Task: estimate the r2SCAN+rVV10 result for SnTiSe3 (P21/m).
Answer: solar absorptivity of the opaque material 60 %, VLT (10 nm film) 45 %, spectral width of the hyperbolic regime 0.00 eV and mean imaginary part of the interband dielectric function from 800 to 2500 nm 16